[r²SCAN+D3(BJ)] ordered Zr0.5Ti0.5S2 (P2/m): computed smallest direct gap = 0.718 eV
[WC] ordered PbSe0.5Te0.5(100) slab (Pmn21), 11.4 Å thick film: electron affinity = 4.06 eV
[PBEsol] ordered Hg0.4Zn0.6Se0.8Te0.2 (R3m): lowest optical phonon at the zone centre (negative if imaginary) = 19.34 cm⁻¹
[HSE06] Sc7Si2Te2 (Imm2), substitutional gallium impurity at the silicon site (Ga_Si), substitution level 1/6: density of states within about 0.4 eV of the Fermi level = 0.613 states/eV per atom